First-principles data

* BaSn3O4 in P-62c: HSE06 with spin-orbit coupling where it matters, at 300 K density-of-states mass of the electrons in HSE06 0.59 mₑ
* sodium aluminum molybdate (NaAlMo₂O₈) in C2/c, (001) face, atoms: as cut, against: CdTe: r2SCAN+rVV10 semilocal ionisation energy 6.77 eV, semilocal electron affinity 2.53 eV
* Sr in Fm-3m, (100) surface: vdW-DF3-opt2 work function 2.65 eV; vs lab value: Sr (Fm-3m): work function 2.6 eV (value at 0 K)
* PtPb₄ in Ccce: r²SCAN bulk modulus 49 GPa
* Cu₂AlBSe₄ in I-4: r2SCAN+rVV10 shear modulus 40 GPa, Young's modulus 104 GPa
* V4Ni2P3 in Amm2: r²SCAN bulk modulus 193 GPa
* Ba₈Nb₇WO₂₈ in P1: HSE06 calculated band gap 1.98 eV
* stannite CZTSe: r2SCAN+rVV10 elongation of the equilibrium shape 1, flatness of the equilibrium shape 1.238, share of the equilibrium shape on its main form of face 27 %, mean surface energy of the equilibrium shape 0.57 J/m², formation energy of a 5 nm particle -0.355 eV per atom, sphericity of the equilibrium shape 0.95
* Ta₃Te₄S₂ in C2/m: r²SCAN density 7.75 g/cm³, energy above competing phases 24 meV/atom, cohesive energy 4.99 eV/atom, states at Fermi level 0.36 per eV per atom
* BaCaSn₂ in Cmcm: r²SCAN net magnetic moment 0.00 μB/atom
* GdSiCl in P-3m1: r2SCAN+rVV10 density 5.29 g/cm³, energy above competing phases 35 meV/atom, cohesive energy 5.05 eV/atom, states at Fermi level 0.21 per eV per atom
* Zr2Cd3 in I4/mmm: r²SCAN formation energy -0.14 eV/atom